DFT results

Mg3CdHf4Pt6 (Pm) was studied in DFT-HSE06, where its formation energy referenced to the R3m phases of Mg2Hf2Pt3 and Cd2Hf2Pt3 equals 8.981 meV/atom.